Computed values

compound; symmetry; system; functional; result
scandium niobium boride (ScNbB3); Cmcm, orthorhombic; (111) surface plane; DFT-r2SCAN; work function 3.9 eV
indium aluminum arsenide (InAl2As3); Cc, monoclinic; (33-1) surface plane; DFT-r2SCAN; surface energy σ 0.8 J/m²
cubic Laves phase ZrNi2; -; neutral nickel-site vacancy; DFT-r2SCAN; total magnetic moment difference (cell with one vacancy minus perfect cell) 0.00 Bohr magnetons
hafnium germanide (Hf2Ge); I4/mcm, tetragonal; (111) surface plane; r²SCAN+rVV10; work function 4.0 eV
barium lanthanum telluride (BaLaTe4); Pmma, orthorhombic; -; DFT-r2SCAN; formation energy -1.5 eV/atom
O1 Sr3 Te2; Pnma, orthorhombic; -; DFT-r2SCAN; formation energy -2.3 eV/atom
bismuth antimonide (BiSb2); P-3m1, trigonal; -; r²SCAN+rVV10; magnetic moment per atom 0.0 μ_B/atom
cobalt tantalum selenide (Co3Ta4Se12); P-1, triclinic; (001) surface plane; r²SCAN+rVV10; ionization potential (IP) 5.7 eV